{"compound": "CrB-type NbB", "space_group": "Cmcm, orthorhombic", "system": "+2.25% biaxial (001) strain at constant perpendicular cell length", "method": "r2SCAN", "average nearest-neighbor distance [Å]": 2.161, "shortest B–neighbor distance in the first coordination shell [Å]": 1.879, "maximum first-shell bond length around boron [Å]": 1.879}
{"compound": "Ga2AlB2N5", "space_group": "Imm2, orthorhombic", "system": "[010], [001] shear strain component = +1.8%", "method": "r2SCAN", "average nearest-neighbor distance [Å]": 1.691, "shortest Ga–neighbor distance in the first coordination shell [Å]": 1.901, "maximum first-shell bond length around gallium [Å]": 1.937}
{"compound": "Sn2GeSe6", "system": "2D sheet, ε_biax = +0.5% in plane", "method": "r2SCAN", "average nearest-neighbor distance [Å]": 2.640, "thickness t measured between outermost atomic centres [Å]": 3.184, "shortest Sn–neighbor distance in the first coordination shell [Å]": 2.697, "maximum first-shell bond length around tin [Å]": 2.733}
{"compound": "Hg2Mg5S4Se3", "space_group": "R3m, rhombohedral", "system": "+4.5% biaxial (11-20) strain at constant perpendicular cell length", "method": "HSE06", "average nearest-neighbor distance [Å]": 2.587, "shortest S–neighbor distance in the first coordination shell [Å]": 2.531, "maximum first-shell bond length around sulfur [Å]": 2.651}
{"compound": "Ag2InF5", "space_group": "Cmcm, orthorhombic", "system": "+1% biaxial (010) strain at constant perpendicular cell length", "method": "r2SCAN", "average nearest-neighbor distance [Å]": 2.140, "shortest F–neighbor distance in the first coordination shell [Å]": 2.046, "maximum first-shell bond length around fluorine [Å]": 2.430}
{"compound": "CaMgCo4", "space_group": "F-43m, cubic", "system": "+1.5% [001] uniaxial strain, lateral dimensions fixed", "method": "PBEsol", "average nearest-neighbor distance [Å]": 2.579, "shortest Mg–neighbor distance in the first coordination shell [Å]": 2.873, "maximum first-shell bond length around magnesium [Å]": 3.016}
{"compound": "Hg2Cd4S3Se3", "space_group": "P3m1, trigonal", "system": "+1.6% biaxial (0001) strain at constant perpendicular cell length", "method": "HSE06", "average nearest-neighbor distance [Å]": 2.612, "shortest S–neighbor distance in the first coordination shell [Å]": 2.570, "maximum first-shell bond length around sulfur [Å]": 2.624}
{"compound": "Al4SiO8", "space_group": "C2/m, monoclinic", "system": "-3.6% biaxial (001) strain at constant perpendicular cell length", "method": "HSE06", "average nearest-neighbor distance [Å]": 1.736, "shortest Si–neighbor distance in the first coordination shell [Å]": 1.707, "maximum first-shell bond length around silicon [Å]": 1.809}
{"compound": "ScAl4N5", "space_group": "Immm", "system": "-3.6% biaxial strain in the (001) plane, other dimensions held", "method": "r2SCAN", "average nearest-neighbor distance [Å]": 1.978, "shortest Al–neighbor distance in the first coordination shell [Å]": 1.950, "maximum first-shell bond length around aluminum [Å]": 2.068}
{"compound": "Hf3TiS8", "system": "2D sheet, lattice fixed to that of Hf3TiSe8", "method": "r2SCAN", "average nearest-neighbor distance [Å]": 2.527, "thickness t measured between outermost atomic centres [Å]": 2.803, "avg. NN distance at the S site (3 neighbors) [Å]": 2.549}
{"compound": "Ti4GeC2P", "space_group": "P-6m2, hexagonal", "system": "+1% [11-20] uniaxial strain, lateral dimensions fixed", "method": "r2SCAN", "average nearest-neighbor distance [Å]": 2.265, "shortest Ge–neighbor distance in the first coordination shell [Å]": 2.750, "maximum first-shell bond length around germanium [Å]": 2.753}
{"compound": "Cu2ZnGeS4", "space_group": "Ama2, orthorhombic", "system": "lattice fixed to that of Cu2ZnSnS4", "method": "r2SCAN", "average nearest-neighbor distance [Å]": 2.287, "avg. NN distance at the Ge site (4 neighbors) [Å]": 2.343}